Calculated properties

DFT-PBEsol run on MgCuZnO3 (P3m1), (11-20) surface, 9.6 Å film finished: work function = 4.95 eV
DFT-PBEsol run on Ti2NbN3(001) (I4/mmm, #139), 19.4 Å thick finished: work function = 3.18 eV
DFT-PBEsol run on MgAu2TiGe2(11-20) (R3m, #160), 8.6 Å thick finished: work function = 4.49 eV
DFT-PBEsol run on Ni2CuSn (Ama2), (100) surface, 6.4 Å film finished: work function = 4.75 eV
DFT-PBE run on TiGeSi (F222), (110) surface, 8.5 Å film finished: work function = 3.99 eV
r2SCAN+SOC run on alpha′-Ag3In(111), 12.2 Å thick finished: work function = 4.38 eV
DFT-PBE run on α-NaFeO2 (R-3m), (11-20) surface, 7.6 Å film (remark: not the ground state) finished: work function = 3.36 eV
DFT-PBE run on Pt2CuAl6(10-10) (P-3m1, #164), 7.2 Å thick finished: work function = 4.37 eV